Computed values

- 2H-SnS2 (space group P-3m1): G0W0 from r²SCAN (with r²SCAN's spin-orbit coupling added) computed least direct gap by G0W0 with spin-orbit coupling 2.85 eV, computed excess of the least direct gap over the band gap by G0W0 with spin-orbit coupling 0.55 eV